Computed values

Zr2VTe6, neutral missing Te atom (Va(Te)) (next to 3 Zr) in a sheet, 27-atom cell by DFT (r2SCAN) (remark: doubtful) -> work function Φ 5.2 eV
tetragonal AlTiTaO6(100) slab (P42nm), 4.6 Å film by AM05 -> CBM depth below vacuum 4.5 eV
cubic CoNiZnGe (F-43m) by HSE12s -> magnetic moment per atom 0.4 Bohr magnetons per atom
Ti4TaAl5 (P2/m) by PET-OMat-S (machine-learned potential) -> ΔHf -0.4 eV/atom
orthorhombic La6ZnIn5(010) slab (Cmmm), 16.4 Å film by DFT (r2SCAN) (remark: doubtful: the cells may differ in a second way, such as a distortion that only some of them made, so their differences needn't come from the stated change) -> work function Φ 3.0 eV
monoclinic PdAuCuSn4 (P2/m) by DFT (r2SCAN) -> ρ 9.182 g cm⁻³, mean nearest-neighbor separation 2.676 Å, c-axis lattice parameter 9.471 Å, β (conventional cell) 104.9 degrees, mean separation ⟨d⟩ between palladium and its 8 closest neighbors 2.770 Å, mean separation ⟨d⟩ between gold and its 8 closest neighbors 2.834 Å
tetragonal TiTa2(110) slab (I4/mmm), 7.0 Å film by PBEsol+SOC -> average DOS within approximately ±0.2 eV of the Fermi level 1.586 states/eV per atom
tetragonal MnNi2Ga3 (P4/mmm) by DFT (r2SCAN) -> mean atomic volume 13 A^3/atom
Ga2S3 (Cm), (010) surface, 5.5 Å film by HSEsol -> CBM depth below vacuum 4.0 eV
monoclinic YInCu2Sn2S6 (C2) by SOGGA11 -> calculated energy band gap 0.7 eV
trigonal AlSiO3 (P-31m) by hybrid DFT (HSE06) -> bulk elastic modulus 168 GPa
Cs2RbMg12As9 (Cmmm) by DFT (PBEsol) -> ΔHf -0.6 eV/atom
RhPtPdSn (Pmmm), neutral Pt-on-Sn antisite, 32-atom cell, from the pure elements by DFT (PBEsol) -> ΔEf 2.2 eV
tetragonal VW2B2 (P4/mbm), substitutional Sn impurity at the vanadium site (Sn(V)), 1 in 6 by optB88-vdW (remark: doubtful: it includes the strain energy of another functional's geometry) -> substitutional energy 4.4 eV
thortveitite (Sc2Si2O7) (C2/m), substitutional K impurity at the Sc site (KSc), 1 in 6 by DD-r2SCANH -> calculated largest spacing between adjacent energy levels near the Fermi level 5.677 eV, net spin magnetization integrated over the cell 2 Bohr magnetons, highest spin moment of any atom 0.335 Bohr magnetons
zeta-Nb2O5, substitutional vanadium impurity at the Nb site, 5% V by hybrid DFT (HSE06) -> lattice constant a 12.69 Å, b-axis length 4.879 Å, c-axis lattice parameter 5.573 Å, average distance from the dopant site to its 6 nearest neighbors 1.925 Å, volumetric strain based on volume per atom -0.645 %
orthorhombic ordered Si0.5Ge0.3Sn0.2 (Imm2), neutral missing Ge atom (VGe) (site 3 of 3), 30-atom cell by DFT (r2SCAN) -> average nearest-neighbor outward relaxation at the defect site -0.115 Å, maximum displacement of a host atom from its unrelaxed position 0.182 Å
trigonal Cu2Al(10-10) slab (P-3m1), 10.7 Å film by DFT (PBEsol) -> work function Φ 4.5 eV
orthorhombic Fe3Co2Ni7 (Pmmm) by EAM (force field) -> bulk elastic modulus 160 GPa
monoclinic ordered CdIn0.5Al1.5O4 (Cm), substitutional Au impurity at the Cd site (AuCd) (site 2 of 2), 1 in 4 by PBEsol+SOC -> net spin magnetization integrated over the cell 0.939 Bohr magnetons, highest spin moment of any atom 0.314 Bohr magnetons, maximum absolute m_orb over all atomic sites 0.116 Bohr magnetons
Y2PdGa2 (C2/m), Zn substituting for Ga (4-fold site), 8.33% Zn by vdW-DF-cx -> average DOS within approximately ±0.4 eV of the Fermi level 0.756 states/eV per atom
tetragonal IrNi3 (P4/mmm) by HISS -> calculated energy band gap 0.0 eV
AlNbCN (P3m1), Mo substituting for Nb (next to 1 C and 4 N), 1 in 12 by DFT (r2SCAN) -> lattice constant a 3.465 Å, c-axis lattice parameter 13.96 Å, average distance from the dopant site to its 5 nearest neighbors 2.117 Å, volumetric strain based on volume per atom -0.460 %
TaAs (P63/mmc), (10-10) surface, 17.3 Å film by hybrid DFT (HSE06) (remark: doubtful: it includes the strain energy of another functional's geometry) -> specific surface energy 1.7 J/m²
monoclinic ordered Zr0.5Ti0.5Se1.5Te0.5 (Pm) by r2SCAN+D3(BJ) -> lattice constant a 6.442 Å, b-axis length 3.716 Å, c-axis lattice parameter 12.54 Å
cubic Y6In2O (Fm-3m), substitutional Si impurity at the In site (SiIn), 1 in 8 by r2SCAN+rVV10 -> average DOS within approximately ±0.4 eV of the Fermi level 0.885 states/eV per atom
orthorhombic IrAsTe (Pmn21), neutral missing Ir atom (VIr), 24-atom cell, from the pure elements by DFT (PBEsol) -> ΔEf 2.9 eV
tetragonal Pd4AuIn3 (P4/mmm), neutral Au-on-In antisite (AuIn) (site 2 of 3), 32-atom cell, from the pure elements by PET-OMAD-S (machine-learned potential) -> ΔEf 0.8 eV
triclinic ordered AgZnAl0.25Ga0.75Te3 (P1) by hybrid DFT (HSE06) -> ρ 5.619 g cm⁻³, mean nearest-neighbor separation 2.648 Å, lattice constant a 7.683 Å, b-axis length 9.808 Å, c-axis lattice parameter 9.811 Å, mean separation ⟨d⟩ between gallium and its 4 closest neighbors 2.654 Å
trigonal SnBiSe (P3m1), atomically thin sheet, 1 layer by r2SCAN+rVV10 (remark: doubtful) -> work function Φ 3.4 eV
Y3Cu4Si2 (C2/m), (001) surface, 15.3 Å film by HISS (remark: doubtful: the cells may differ in a second way, such as a distortion that only some of them made, so their differences needn't come from the stated change) -> work function Φ 3.0 eV
tetragonal Ag3Cu2(110) slab (P4mm), 6.1 Å film by DFT (r2SCAN) -> specific surface energy 1.2 J/m²